r2SCAN meta-GGA predicts that Hf4GaP (space group I422) has a plasma frequency of 3.27 eV, an RMS Fermi velocity of 4.17 ×10⁵ m/s, a ρλ of 21.1 ×10⁻¹⁶ Ω m², a minimum plasma frequency of 2.73 eV, a ħω_p (max) of 4.15 eV and a resistivity scaling figure of merit ρλ for the best axis of 13.4 ×10⁻¹⁶ Ω m². r2SCAN meta-GGA predicts that HfNbC (space group Pmn21) has a plasma frequency of 3.60 eV, an RMS Fermi velocity of 4.67 ×10⁵ m/s, a ρλ of 18.0 ×10⁻¹⁶ Ω m², a minimum plasma frequency of 2.57 eV, a ħω_p (max) of 4.96 eV and a resistivity scaling figure of merit ρλ for the best axis of 9.41 ×10⁻¹⁶ Ω m². r2SCAN meta-GGA predicts that IrPdCuGa (space group F-43m) has a plasma frequency of 5.45 eV, an RMS Fermi velocity of 6.60 ×10⁵ m/s and a ρλ of 13.2 ×10⁻¹⁶ Ω m². r2SCAN meta-GGA gives ordered Hf2In0.5Al0.5C (space group P-3m1) a plasma frequency of 4.16 eV, an RMS Fermi velocity of 6.70 ×10⁵ m/s, a ρλ of 19.5 ×10⁻¹⁶ Ω m², a minimum plasma frequency of 1.97 eV, a ħω_p (max) of 4.91 eV and a resistivity scaling figure of merit ρλ for the best axis of 14.5 ×10⁻¹⁶ Ω m².